{"compound": "monoclinic Pt2AlSn", "space_group": "P21/m, no. 11", "method": "r2SCAN", "states at the Fermi level per eV per atom of its element (Pt 5d)": 0.18, "states at the Fermi level per eV per atom of its element (Al 3p)": 0.26, "states at the Fermi level per eV per atom of its element (Sn 5s)": 0.066, "states at the Fermi level per eV per atom of its element (Sn 5p)": 0.38}
{"compound": "hexagonal BiSF", "space_group": "P63mc, no. 186", "method": "r2SCAN", "electrons per atom (filled shells, F 2p)": 5.6, "band centre from the valence band top (filled shells, F 2p) [eV]": -4.40}